Calculated properties

At the r2SCAN level, CdPb3Se3Te [No. 160] shows a cell volume per atom of 32.7 Å³/atom.
At the LDA level, MgIn2SeSTe2 [No. 1] shows a me* of 0.14 mₑ.
At the HSE06 level, Fe4HfSi3 [No. 123] (remark: doubtful) shows a calculated smallest valence-to-conduction band gap at the same k-point of 0.741 eV.
According to PET-OMAD-S (machine-learned potential), BaMgAsBr [No. 129] (biaxial ε∥ = +2%, (110) plane) has a cell volume per atom of 29.3 Å³/atom.
At the PBEsol level, CsCl2 [No. 12] (in the CsBr2 lattice) (remark: without LO-TO splitting) shows a highest-frequency Γ mode without LO–TO splitting of 358 cm^-1.
According to r2SCAN, alpha-beryllium oxide (under +1.8% shear between [0001] and [1-100]) has a mean nearest-neighbour distance of 1.640 Å, a d_min(Be–first shell) of 1.639 Å and a largest Be–ligand distance in the first coordination shell of 1.654 Å.
According to r2SCAN, ordered Zr0.5Ti0.5Fe2 [No. 216] (remark: doubtful) has a cell volume per atom of 14.1 Å³/atom.
At the LDA level, PbTi2SnO6 [No. 38] shows a calculated band-gap energy of 1.17 eV.
At the PBEsol level, Pb6S2Se3Te [No. 12] shows a bulk modulus of 53 GPa.
At the r²SCAN+D4 level, Zn3InAlS6 [No. 146] shows an average electronic part of the relative permittivity of 5.213, a n∞ (orientational average) of 2.283 and a birefringence n∥ − n⊥ relative to the optic axis of 0.023.
According to HSE06+BSE, vacancy-ordered double perovskite Cs2HfBr6 [Fm-3m] (started as I4/m) has a lowest direct exciton binding energy of 1.426 eV, an energy of the lowest optically active exciton of 3.400 eV and a BSE refractive index at 589 nm of 2.049.
At the r2SCAN level, KTlPb2Br6 [R3] (remark: without LO-TO splitting) shows a highest-frequency Γ mode without LO–TO splitting of 148 cm^-1.
According to rSCAN, Nb6NiAu [No. 200] has a D(E) averaged from about 0.2 eV below to about 0.2 eV above EF of 1.273 states/eV per atom.
At the HSE06 level, zinc-blende gallium antimonide (under +6.75% shear between [110] and [001]) shows a strain energy of 19.18 meV/atom and a shear stress σs of 3.195 GPa.
According to PET-OMat-S (machine-learned potential), HfCoGe2 [No. 129] (biaxial ε∥ = +3%, (110) plane) has a strain energy of 22.73 meV/atom and an average of the two in-plane principal stresses (tension taken as positive) of 7.273 GPa.
At the PBEsol level, Hf3VN [No. 221] (in the Hf3TiN lattice) shows a net magnetization of 0.00 μB per atom.
According to HSE06, Cu6TaVS8 [No. 115] has a calculated smallest valence-to-conduction band gap at the same k-point of 2.397 eV.
At the PBEsol level, Y2Hf2RuIr3 [No. 107] shows a cell volume per atom of 18.1 Å³/atom.
At the LDA level, GeBi2S4 [R-3m] shows a mh* (harmonic average over directions) of 0.142 mₑ.
At the AM05 level, In4As3Bi [No. 215] shows a lowest Γ-point phonon frequency excluding acoustic modes (imaginary reported as negative) of 38.64 cm^-1.
According to PBEsol, CrB3 [No. 166] (in the WB3 lattice) (remark: doubtful: the average over energy may be far from the value at the Fermi level itself, and can even change the other way) has a D(E) averaged from about 0.2 eV below to about 0.2 eV above EF of 0.421 states/eV per atom.
According to HSE06, CsH2N [No. 11] has a calculated smallest valence-to-conduction band gap at the same k-point of 3.341 eV.
At the HSE06+D3(BJ) level, Ta2CSeS [No. 8] shows a calculated band-gap energy of 0.00 eV.
According to r2SCAN, Cd2Zn2S3Te [No. 156] has an enthalpy of formation of -0.72 eV/atom.